Within DD-RSH-CAM, a tantalum dopant on a cadmium site (Ta_{Cd}) in CdMg3Te4 (P-43m, no. 215) (ordered alloy) (remark: a charge may not be stable) is found to have a highest stable charge q of 3 e. Interstitial potassium (K_{i}) in Al2SbAs (P-4m2, no. 115) (ordered alloy) was studied in r2SCAN+rVV10 with HSE06 band edges (remark: a lower state may be missing), where its highest stable charge q equals 1 e and its lowest thermodynamically stable charge state equals 0.00 e. Within r2SCAN with HSE06 band edges, a tantalum dopant on an aluminum site (Ta_{Al}) in Al3InAs4 (P-43m, no. 215) (ordered alloy) is found to have a highest stable charge q of 2 e and a lowest thermodynamically stable charge state of 0.00 e. A beryllium dopant on a bismuth site (Be_{Bi}) in rhombohedral Bi2Se3 was studied in HSE06 (remark: a further charge may be stable; this method missed its lab check), where its highest stable charge q equals 1 e and its lowest thermodynamically stable charge state equals -1 e. Interstitial Pt in alpha-SnO (P4/nmm) was studied in DD-RSH-CAM (remark: a lower state may be missing; a further charge may be stable; a charge may not be stable; this method missed its lab check), where its highest stable charge q equals 1 e and its lowest thermodynamically stable charge state equals 0.00 e. A cobalt dopant on a germanium site (Co_{Ge}) in Ge4Se3S (P-1, no. 2) (ordered alloy, Wyckoff position 2i with 1 S and 2 Se neighbors at an average distance of 2.53 Å) was studied in r2SCAN+rVV10 with HSE06 band edges (remark: a further charge may be stable; this method missed its lab check), where its highest stable charge q equals 0.00 e and its lowest thermodynamically stable charge state equals -1 e. Within r2SCAN+rVV10 with HSE06 band edges, a tellurium dopant on an arsenic site (Te_{As}) in Al4Sb3As (P-43m, no. 215) (ordered alloy) (remark: a further charge may be stable; this method missed its lab check) is found to have a highest stable charge q of 1 e and a lowest thermodynamically stable charge state of 0.00 e. Interstitial titanium (Ti_{i}) in CdI2-type HfS2 was studied in r2SCAN+rVV10 with HSE06 band edges (remark: a lower state may be missing; the guest may have taken a host atom's site; a further charge may be stable), where its highest stable charge q equals 4 e. Within HSE06, a rhodium dopant on an indium site (Rh_{In}) in AlIn3As4 (P-43m, no. 215) (ordered alloy) (remark: a charge may not be stable) is found to have a highest stable charge q of 2 e. Cr on Cd's site in zinc-blende CdTe (F-43m) was studied in HSE06 (remark: a charge may not be stable; this method missed its lab check), where its highest stable charge q equals 1 e. Within HSE06, interstitial boron (B_{i}) in rocksalt PbSe (remark: a lower state may be missing; a further charge may be stable; this method missed its lab check) is found to have a highest stable charge q of 3 e and a lowest thermodynamically stable charge state of 0.00 e. Interstitial gold (Au_{i}) in rhombohedral TiBaO3 was studied in r2SCAN with HSE06 band edges (remark: a lower state may be missing; a further charge may be stable), where its highest stable charge q equals 3 e and its lowest thermodynamically stable charge state equals 1 e. A carbon dopant on a gallium site (C_{Ga}) in AlGaSb2 (P-4m2, no. 115) (ordered alloy) was studied in r2SCAN+rVV10 with HSE06 band edges (remark: a further charge may be stable; this method missed its lab check), where its highest stable charge q equals 1 e and its lowest thermodynamically stable charge state equals -1 e. A cobalt dopant on a hafnium site (Co_{Hf}) in ZrHfO4 (Cmmm, no. 65) was studied in HSE06 (remark: a charge may not be stable; the carriers may be the host's own; this method missed its lab check), where its highest stable charge q equals 3 e. A bismuth dopant on a magnesium site (Bi_{Mg}) in Zn7MgSe8 (F-43m, no. 216) (ordered alloy) was studied in HSE06 (remark: a further charge may be stable; a charge may not be stable), where its highest stable charge q equals 1 e. A gadolinium dopant on a gallium site (Gd_{Ga}) in Al7GaN8 (Cm, no. 8) (ordered alloy) was studied in HSE06, where its highest stable charge q equals 1 e and its lowest thermodynamically stable charge state equals 0.00 e.